First-principles data

ωB97M-V//ωB97X-D3(BJ) predicts that gaseous OsF (name: osmium monofluoride) has an Os 6s character of the vertically ionized orbital of 71 %, an Os 5d character of the vertically ionized orbital of 28 % and a root-mean-square radius of the orbital emptied on vertical ionisation of 1.6 Å.